the product complex of the gas-phase ligand exchange Co(tmeda)Cl2 + SiH(CH3)3 → CoH(tmeda)Cl + SiCl(CH3)3 (quartet; tmeda: tetramethylethylenediamine) was studied in r2SCAN-D4//ωB97X-D3(BJ) (remark: not checked against measurements), where its relative enthalpy ΔH at 298 K (isolated reactants taken as zero) equals 39.8 kJ mol⁻¹.
the reactant complex of the gas-phase protolysis Ti(CH3O)Br3 + CH3OH → Ti(CH3O)2Br2 + HBr (singlet) was studied in PW6B95-D3(BJ)//ωB97X-D3(BJ) (remark: not checked against measurements), where its relative enthalpy ΔH at 298 K (isolated reactants taken as zero) equals -52.2 kJ mol⁻¹.
Within PW6B95-D3(BJ)//ωB97X-D3(BJ), a reaction intermediate for the protolytic cleavage SiHCl(NH2)2 + NH3 → SiH(NH2)3 + HCl (gas phase) (total spin 0, its only reacting bonds being the reactant-side H-N and the product-side Si-N) (remark: not checked against measurements) is found to have a relative enthalpy ΔH at 298 K (isolated reactants taken as zero) of 18.6 kJ mol⁻¹.
the reactant complex of the gas-phase abstraction Rh(Me-amd)(CO)2 + NH2 → Rh(CH3NC(CH3)NCH2)(CO)2 + NH3 (doublet; Me-amd: N,N'-dimethylacetamidinate) was studied in ωB97M-V//ωB97X-D3(BJ) (remark: not checked against measurements), where its relative enthalpy ΔH at 298 K (isolated reactants taken as zero) equals -18.5 kJ mol⁻¹.
Within r2SCAN-D4//ωB97X-D3(BJ), the product-side complex on the gas-phase ligand-exchange pathway from NbH3Cl2 + SiH4 to NbH4Cl + SiH3Cl (S = 0) (remark: not checked against measurements) is found to have a relative enthalpy ΔH at 298 K (isolated reactants taken as zero) of 37.7 kJ mol⁻¹.
Within r2SCAN-D4//ωB97X-D3(BJ) (ωB97X-V for some structures), the product complex of the gas-phase abstraction Ru(chd)(CO)3 + O → Ru(cyclo[CH2CHCHCHCHCH])(CO)3 + OH (triplet; chd: 1,3-cyclohexadiene) (remark: not checked against measurements) is found to have a relative enthalpy ΔH at 298 K (isolated reactants taken as zero) of -270.2 kJ mol⁻¹.
Within ωB97M-V//ωB97X-D3(BJ), an intermediate of the gas-phase ligand exchange Cu(dmap)2 + SiH2Cl2 → CuH(dmap) + SiHCl2OCH(CH2N(CH3)2)(CH3) (doublet, with both the old and the new bonds; dmap: 1-dimethylamino-2-propoxide) (remark: not checked against measurements) is found to have a relative enthalpy ΔH at 298 K (isolated reactants taken as zero) of -49.9 kJ mol⁻¹.
the gas-phase Co(acac)2···HN(CH3)2 reactant complex for protolysis to Co(N(CH3)2)(acac) + acetylacetone (quartet; Hacac: acetylacetone (enol), acac: acetylacetonate) was studied in r2SCAN-D4//ωB97X-D3(BJ) (remark: not checked against measurements), where its relative enthalpy ΔH at 298 K (isolated reactants taken as zero) equals -52.4 kJ mol⁻¹.
Within ωB97M-V//ωB97X-D3(BJ), the pre-reaction complex of the gas-phase protolysis RhF6 + HCl → RhClF5 + HF (quartet state) (remark: not checked against measurements) is found to have a relative enthalpy ΔH at 298 K (isolated reactants taken as zero) of -4.4 kJ mol⁻¹.
Within r2SCAN-D4//ωB97X-D3(BJ), the post-reactive complex in the gas-phase reaction of HfH(CH3O)3 with H2 to give HfH2(CH3O)2 and CH3OH (S = 0) (remark: not checked against measurements) is found to have a relative enthalpy ΔH at 298 K (isolated reactants taken as zero) of 114.0 kJ mol⁻¹.
Within ωB97M-V//ωB97X-D3(BJ) (ωB97X-V for some structures), an intermediate of the gas-phase reaction Mo(N(CH3)2)4 + cyclo[OSiH2OSiH2] → Mo(OSiH2OSiH2N(CH3)2)(N(CH3)2)3 (singlet, with both the old and the new bonds; second reactant: a molecular model of a siloxane ring of two Si; surface modeled: silica) (remark: not checked against measurements) is found to have a relative enthalpy ΔH at 298 K (isolated reactants taken as zero) of -86.8 kJ mol⁻¹.
Within PBE0-D3(BJ)//ωB97X-D3(BJ), the reactant complex of the gas-phase abstraction Sc(Me-amd)Cp2 + CH3 → Sc(CH3NC(CH3)NCH2)Cp2 + CH4 (doublet; Me-amd: N,N'-dimethylacetamidinate) (remark: not checked against measurements) is found to have a relative enthalpy ΔH at 298 K (isolated reactants taken as zero) of -6.0 kJ mol⁻¹.
the pre-reaction complex of the gas-phase protolysis Nb(NH2)2Cl3 + NH3 → Nb(NH2)3Cl2 + HCl (S = 0) was studied in PW6B95-D3(BJ)//ωB97X-D3(BJ) (remark: not checked against measurements), where its relative enthalpy ΔH at 298 K (isolated reactants taken as zero) equals -90.6 kJ mol⁻¹.
the reactant complex (RC) of the gas-phase abstraction reaction Sc(N(CH3)2)3 + CH3 → Sc(CH3NCH2)(N(CH3)2)2 + CH4 (S = 1/2) was studied in r2SCAN-D4//ωB97X-D3(BJ) (remark: not checked against measurements), where its relative enthalpy ΔH at 298 K (isolated reactants taken as zero) equals -84.0 kJ mol⁻¹.
Within PW6B95-D3(BJ)//ωB97X-D3(BJ), an intermediate of the gas-phase ligand exchange WO2Cl2 + AlH(CH3)2 → WH(O)2Cl + Al(CH3)2Cl (singlet, with both the old and the new bonds) (remark: not checked against measurements) is found to have a relative enthalpy ΔH at 298 K (isolated reactants taken as zero) of -109.1 kJ mol⁻¹.
Within PBE0-D3(BJ)//ωB97X-D3(BJ), an intermediate structure of the gas-phase ligand exchange ZrCl4 + Al(N(CH3)2)3 ⟶ Zr(N(CH3)2)Cl3 + Al(N(CH3)2)2Cl (total spin 0, having both the existing and the new bonds) (remark: not checked against measurements) is found to have a relative enthalpy ΔH at 298 K (isolated reactants taken as zero) of -187.1 kJ mol⁻¹.
the pre-reaction complex of the gas-phase protolysis PtF6 + HBr → PtBrF5 + HF (spin triplet) was studied in r2SCAN-D4//ωB97X-D3(BJ) (remark: not checked against measurements; strong spin-orbit coupling is left out), where its relative enthalpy ΔH at 298 K (isolated reactants taken as zero) equals -12.4 kJ mol⁻¹.
the pre-reaction complex of the gas-phase protolysis Rh(CH2CHCH2)(CO)2 + PH3 → Rh(PH2)(CO)2 + CH3CHCH2 (S = 0) was studied in r2SCAN-D4//ωB97X-D3(BJ) (remark: not checked against measurements), where its relative enthalpy ΔH at 298 K (isolated reactants taken as zero) equals -48.8 kJ mol⁻¹.
the reactant complex of the gas-phase protolysis TiCl4 + CH3C(O)OH → Ti(CH3C(O)O)Cl3 + HCl (singlet) was studied in ωB97M-V//ωB97X-D3(BJ) (remark: not checked against measurements), where its relative enthalpy ΔH at 298 K (isolated reactants taken as zero) equals -47.0 kJ mol⁻¹.
the product complex of the gas-phase protolysis Ni(EtCp)2 + HCl → Ni(EtCp)Cl + EtCpH (triplet; EtCpH: 1-ethylcyclopentadiene) was studied in PW6B95-D3(BJ)//ωB97X-D3(BJ) (remark: not checked against measurements), where its relative enthalpy ΔH at 298 K (isolated reactants taken as zero) equals -29.0 kJ mol⁻¹.
Within ωB97M-V//ωB97X-D3(BJ), the pre-reaction complex of the gas-phase protolysis Hf(OH)I3 + H2O → Hf(OH)2I2 + HI (S = 0) (remark: not checked against measurements) is found to have a relative enthalpy ΔH at 298 K (isolated reactants taken as zero) of -68.5 kJ mol⁻¹.
Within r2SCAN-D4//ωB97X-D3(BJ), the gas-phase adduct of Ru(PF3)4 with CH4 preceding oxidative addition to form RuH(CH3)(PF3)4 (S = 0) (remark: not checked against measurements) is found to have a relative enthalpy ΔH at 298 K (isolated reactants taken as zero) of -29.7 kJ mol⁻¹.
Within r2SCAN-D4//ωB97X-D3(BJ), the product complex of the gas-phase protolysis Ir(EtCp)(CO)2 + N2H4 → Ir(NH2NH)(CO)2 + EtCpH (singlet; EtCpH: 1-ethylcyclopentadiene) (remark: not checked against measurements) is found to have a relative enthalpy ΔH at 298 K (isolated reactants taken as zero) of 35.6 kJ mol⁻¹.
Within ωB97M-V//ωB97X-D3(BJ), an intermediate in the insertion HfCl4(g) + SiHCl(g) → Hf(SiHCl2)Cl3(g) (multiplicity 1, old and new bonds coexisting, off-pathway) (remark: not checked against measurements) is found to have a relative enthalpy ΔH at 298 K (isolated reactants taken as zero) of -102.0 kJ mol⁻¹.
the reactant complex of the gas-phase ligand exchange Co(EtCp)2 + AlH3 → CoH(EtCp) + AlH2(EtCp) (S = 1/2) was studied in r2SCAN-D4//ωB97X-D3(BJ) (remark: not checked against measurements), where its relative enthalpy ΔH at 298 K (isolated reactants taken as zero) equals -26.9 kJ mol⁻¹.
Within PW6B95-D3(BJ)//ωB97X-D3(BJ), the reactant complex of the gas-phase abstraction MoH2(EtCp)2 + CH3 → MoH2(cyclo[C(CHCH3)CHCHCHCH])(EtCp) + CH4 (S = 1/2) (remark: not checked against measurements) is found to have a relative enthalpy ΔH at 298 K (isolated reactants taken as zero) of -4.6 kJ mol⁻¹.
Within ωB97M-V//ωB97X-D3(BJ), the reactant complex of the gas-phase protolysis TiCpCl3 + HCOOH → Ti(HCOO)Cl3 + CpH (singlet) (remark: not checked against measurements) is found to have a relative enthalpy ΔH at 298 K (isolated reactants taken as zero) of -30.7 kJ mol⁻¹.
Within ωB97M-V//ωB97X-D3(BJ), the product-side complex on the gas-phase ligand-exchange pathway from WF6 + GeH4 to WHF5 + GeH3F (S = 0) (remark: not checked against measurements) is found to have a relative enthalpy ΔH at 298 K (isolated reactants taken as zero) of 71.5 kJ mol⁻¹.
the reactant complex of the gas-phase addition WO2Cl2 + HCOOH → WO(HCOO)(OH)Cl2 (singlet) was studied in ωB97M-V//ωB97X-D3(BJ) (remark: not checked against measurements), where its relative enthalpy ΔH at 298 K (isolated reactants taken as zero) equals -63.1 kJ mol⁻¹.
Within ωB97M-V//ωB97X-D3(BJ), an intermediate of the gas-phase ligand exchange Co(acac)2 + SiCl4 → Co(acac)Cl + SiCl3OC(CH3)(CHC(CH3)(O)) (quartet, with both the old and the new bonds; acac: acetylacetonate) (remark: not checked against measurements) is found to have a relative enthalpy ΔH at 298 K (isolated reactants taken as zero) of -3.2 kJ mol⁻¹.
Within PBE0-D3(BJ)//ωB97X-D3(BJ), the reactant complex of the gas-phase ligand exchange Ti(CH3)2Cp2 + AlCl3 → Ti(CH3)Cp2Cl + Al(CH3)Cl2 (S = 0) (remark: not checked against measurements) is found to have a relative enthalpy ΔH at 298 K (isolated reactants taken as zero) of -102.2 kJ mol⁻¹.
Within ωB97M-V//ωB97X-D3(BJ), the complex of HfF3 with SiCl3F produced in the gas-phase abstraction reaction between HfF4 and SiCl3 (S = 1/2) (remark: not checked against measurements; strong spin-orbit coupling is left out) is found to have a relative enthalpy ΔH at 298 K (isolated reactants taken as zero) of -35.5 kJ mol⁻¹.